[transition-state theory on r2SCAN+rVV10] non-crystalline SiO2 with 4.1 surface OH groups per square nanometer, reaction O-H* + Ru(EtCp)2 → O-Ru(EtCp)* + EtCpH (Ru(EtCp)2 = bis(ethylcyclopentadienyl)ruthenium) at a full inhibitor layer of HCOOH (bound by HCOOH + OH* → CHO2* + H2O; 4.1 per nm²), less one molecule per cell,, cell footprint 1.45 nm², gas pressure set to 10 Pa (remark: not checked against measurements; from a constrained structure, not a true saddle; one patch of a glass that a learned potential made; the slab has a lower form; with estimated vibrations): log10 of the net rate per site in s⁻¹, ignoring competing reactions (150 °C) = -28.0, log10 of the net rate per site in s⁻¹, ignoring competing reactions (250 °C) = -23.3, log10 of the net rate per site in s⁻¹, ignoring competing reactions (350 °C) = -20.0
[RPBE//r2SCAN+rVV10] Ge(110) surface with each topmost Ge atom bonded to one H atom, etch step (*Ge)(*GeH)2GeH + HBr(g) → (*Ge)(*GeH)2GeBr + H2(g) (HBr replacing H), lateral cell size: 1.36 nm² (remark: r2SCAN+rVV10 missed its lab check on barriers): activation barrier (from the adsorbed state) = 1.13 eV, transition-state energy (relative to the separated reactants) = 1.19 eV, reverse barrier (from the adsorbed products) = 0.98 eV
[LAK on r2SCAN geometries] InGaZnO4 with an amorphous structure, O atom (bonded to 1 In and 2 Ga; 3.83 Å from the defect) at interstitial H (charge -1; as a hydroxyl; nearest metals Zn at 2.4 Å, In at 2.6 Å, In at 2.6 Å, Zn at 2.8 Å and In at 3.2 Å) (remark: such values missed their lab check; a learned potential made the glass; it may ionize in a larger cell; metals trap two of the electrons, and in HSE06 such forms are almost never as stable as charge +1; includes a lasting rearrangement of the glass): quadrupole coupling C_Q of ¹⁷O = 4.80 MHz
[rev-vdW-DF2//r2SCAN+rVV10] clean Si(001)-(2×1) surface with Ge as the topmost atomic layer, reaction SiHCl3(g) → SiHCl2* + Cl* (dissociative adsorption; the two halves go to the two atoms of one dimer) at whichever two nearby dimer atoms give the lowest path (bare Ge and bare Ge), 2.36 nm² simulation cell (remark: not checked against measurements): adsorption energy before reaction (negative if bound) = -0.39 eV, reaction energy (from the separated reactants to the product) = -1.47 eV
[DFT (r2SCAN)] C at the Σ3 (112) symmetric tilt boundary with a [1-10] tilt axis in fcc rhodium, interstitial segregant, 1.41 atoms/nm² of boundary: shortest C-Rh distance = 2.01 Å, Bader charge of the C solute = -0.56 e, expansion normal to the boundary, relative to the clean one = 0.05 Å
[ωB97M-V//ωB97X-D3(BJ)] the gas-phase ligand exchange SiH3N(CH3)2 + SiH3N(CH3)2 → SiH2(N(CH3)2)2 + SiH4 (remark: not checked against measurements): activation enthalpy at 298 K (from separated reactants, singlet path) = 68.6 kJ/mol
[hybrid DFT (HSE06)] Rb3Au7 in No. 65, r²SCAN geometry, a < c < b setting: mean Fermi velocity = 8.82 ×10⁵ m/s
[ωB97X-D3(BJ)] gaseous C2Cl4⁺, doublet, cation of: tetrachloroethylene: C-Cl bond length = 1.657 Å, C-C distance = 1.424 Å
[one-shot HSE06 on r2SCAN+rVV10 orbitals and geometries] T-phase (P42/nmc) Hf0.5Zr0.5O2 (101) film with 6 layers of metal ions and vacuum on both sides, clean slab, Hf and Zr on alternating planes, indexed to a 3.6 × 3.6 × 5.2 Å bulk cell (remark: not checked against measurements): surface energy (mean of both faces) = 1.2 J/m², energy relative to the bulk monoclinic (P21/c) phase = 401.8 meV per cation, energy of the crystal that it was cut from relative to the bulk monoclinic (P21/c) phase = 125.9 meV per cation
[PBEsol + Boltzmann transport with a constant mean free path] Li2AuTl in No. 216, r2SCAN-relaxed structure (remark: the same calculation in r2SCAN missed its lab check; the lattice has imaginary phonons at 295 K in one or more functionals): ordinary weak-field Hall coefficient at 295 K (negative if electron-like) = 0.597 ×10⁻¹⁰ m³/C
[transition-state theory on HSE06-D3(BJ)//r2SCAN+rVV10] H-passivated Si(100)-(2×1), each dimer atom bonded to one H, reaction Si-H* + MoO2Cl2 → Si-Cl* + MoHO2Cl (ligand's swap with surface hydrogen), 1.18 nm² simulation cell (remark: not checked against measurements): log10 of the rate of crossing the barrier in s⁻¹ (from the gas at 1 Torr, per free site, 100 °C) = -4.4, log10 of the rate of crossing the barrier in s⁻¹ (from the gas at 1 Torr, per free site, 200 °C) = -3.4, log10 of the rate of crossing the barrier in s⁻¹ (from the gas at 1 Torr, per free site, 300 °C) = -2.7, log10 of the rate of crossing the barrier in s⁻¹ (from the gas at 1 Torr, per free site, 400 °C) = -2.1, log10 of the rate constant of crossing the barrier in s⁻¹ (from the adsorbed state, 100 °C) = -0.4, log10 of the rate constant of crossing the barrier in s⁻¹ (from the adsorbed state, 200 °C) = 2.3
[RPBE-D3//r2SCAN+rVV10] N2H4 on bare tetragonal rutile TiO2(110), undissociated, 0.87 molecules/nm² (remark: depends on the slab's thickness): adsorption energy (negative if bound) = -1.67 eV